## InGaZnO4 in the amorphous phase, Zn atom (bonded to 4 O; 3.89 Å from the defect) at an O vacancy holding two H (charge 0; as two H on metals; the missing O was bonded to 2 Ga and 1 Zn; nearest metals Ga at 1.7 Å, Ga at 1.9 Å, Zn at 2.0 Å, Zn at 3.8 Å and In at 3.9 Å)
HSE06 on r²SCAN geometries results
remark: such values missed their lab check; a learned potential made the glass
⁶⁷Zn quadrupole coupling constant (C_Q): 17.1 MHz